First-principles data

| compound | case | theory | remark | ⁷¹Ga C_Q [MHz] |
|---|---|---|---|---|
| amorphous gallium zinc oxide with an atomic Ga:Zn ratio of 2:1 | Ga atom (bonded to 4 O; to 5 O without the defect; 1.76 Å from the defect) at an O vacancy (charge 0; the missing O was bonded to 2 Ga and 1 Zn; nearest metals Ga at 1.4 Å, Zn at 1.7 Å, Ga at 1.8 Å, Zn at 3.3 Å and Ga at 3.5 Å) | HSE06 on r2SCAN geometries | such values missed their lab check; a learned potential made the glass | -9.3 |
| amorphous InGaZnO4 cooled from the melt at 3 K/ps | Ga atom (bonded to 4 O; to 5 O without the defect; 2.41 Å from the defect) at interstitial H (charge +1; as a hydroxyl; nearest metals Ga at 2.4 Å, Zn at 2.5 Å, In at 2.6 Å, In at 3.1 Å and Zn at 3.1 Å) | HSE06 on r2SCAN geometries | such values missed their lab check; a learned potential made the glass | 26.3 |